Computed values

| Formula | Symmetry | Functional | Worst-axis ρ0λ [×10⁻¹⁶ Ω m²] |
|---|---|---|---|
| copper titanium sulfide (Cu4Ti7S16) | R3m, #160 | DFT-r2SCAN | 467 |